According to PET-MAD-S 1.6 (machine-learned potential), Sr2Zn3Ga4Pb (space group P-4m2) (-0.8% uniaxial strain along [110]) has an energy relative to the unstrained structure of 0.312 meV atom⁻¹ and a uniaxial stress σ (positive in tension) of -0.562 GPa.
At the PBEsol+DMFT level, TiBi2AlO6 (space group R3) shows a highest long-lived on-site d-electron moment in the paramagnetic (PM) phase of 0.816 Bohr magnetons and a maximum instantaneous local moment of a d shell of 1.347 Bohr magnetons.
According to MS-PBEl, FeCoPtAu5 (space group Pmm2) has a density of states within about 0.2 eV of the Fermi energy of 0.485 states/eV per atom, a spin polarisation in the vicinity of the Fermi level of -47.03 % and a largest local spin magnetic moment μ_spin of 3.153 Bohr magnetons.
According to DFT-r2SCAN, Zr4RuAlC2 (space group P-6m2) (at 12 GPa) has an a-axis length of 3.203 Å, a cell length c of 13.84 Å, a ρ of 6.980 g/cm³, a mean NN distance of 2.404 Å, a shortest Ru–neighbor distance in the first coordination shell of 2.740 Å and a longest Ru–neighbour distance in the first coordination sphere of 2.740 Å.
At the DFT (LDA) level, Co4PtCu (space group P-6) shows an atomic volume of 11 A^3/atom.
At the DFT-r2SCAN level, Mg2In6N (space group Fm-3m) shows a computed E_gap of 0.0 eV.
At the r²SCAN+D3(BJ) level, In3GaS4 (space group Cm) (-1% biaxial strain in the (100) plane) shows a computed E_gap of 1.5 eV.
According to vdW-DF3-opt1, body-centered tetragonal niobium(IV) oxide (space group I41/a) (+1% biaxial strain parallel to (001)) has a computed minimum direct band gap of 0.533 eV.
According to OFR2, Ni2PdSn2 (space group P3m1) has an atomic volume of 16 A^3/atom.
According to DFT-PBEsol, CrPtF6 (space group P-31c) has an atomic volume of 12 A^3/atom.
According to DD-RSH-CAM, titanium(II) chloride (TiCl2) (space group Fmm2) (-0.5% biaxial strain parallel to (010)) has a computed minimum direct band gap of 1.636 eV.
According to DFT-HSE06, Rh3Zn2Bi (space group P-3m1) has a density of states within about 0.2 eV of the Fermi energy of 0.323 states/eV per atom.
At the DFT-PBEsol level, NiWO4 (space group P2/c) (+1.5% uniaxial strain along [010]) shows a conduction-band effective mass of 0.86 m_0.
At the HISS level, C16H22N2O4S (space group P1) (at 4 GPa) shows a computed E_gap of 2.1 eV.
According to evGW@r²SCAN, Mg4SSe2Te (space group C2) has a computed E_gap of 4.1 eV.
According to DFT-r2SCAN, NaBaAs (space group P-62m) has a conduction-band effective mass of 0.26 m_0.
At the HSE06+D3 level, C8H8ClNO6 (space group P-1) shows a computed minimum direct band gap of 4.057 eV.
At the DFT-PBEsol level, ZrPt2In (space group P42/mmc) shows an atomic volume of 18 A^3/atom.
At the MACE-MPA-0 (machine-learned potential) level, Sr2BiNbO6 (space group C2/m) shows a bulk modulus B_0 of 123 GPa.
At the DFT-r2SCAN level, Sc4CoAu2Ga (space group R-3m) shows a density of states within about 0.2 eV of the Fermi energy of 0.609 states/eV per atom.
At the DFT-HSE06 level, Mo2TiCrN4 (space group Imma) (remark: doubtful) shows a net magnetization of 0.3 μB per atom.
At the MACE-MPA-0 (machine-learned potential) level, MgLuCu2 (space group Cmcm) shows a bulk modulus B_0 of 62 GPa.
At the M06 level, Rb2K2AgAuP2 (space group Pm) (+0.75% biaxial strain in the (010) plane) shows a computed minimum direct band gap of 2.465 eV.
At the r²SCAN+rVV10 level, tetragonal CHN (space group I4mm) shows an atomic volume of 12 A^3/atom.